Computed values

r2SCAN on HSE06 geometries gives a Mg substitutional on Hf adjacent to a C substitutional on O (Mg(Hf)–C(O)) in monoclinic HfO₂ (charge 0, spin 1, on the O site with 3 Hf at a mean 2.08 Å, about C1 symmetry, nucleus: C with 1 O at 1.33 Å, 3 Hf at 2.34 to 2.74 Å and 1 Mg at 2.36 Å, part of the defect and with the most spin) (remark: the ground state is unsure) a spin density integrated over the atom's Voronoi cell of 1.225 electrons.